* Mn3NaO6(010) surface (space group C2/m), 4.2 Å thick film: PBEsol+SOC electron affinity 5.10 eV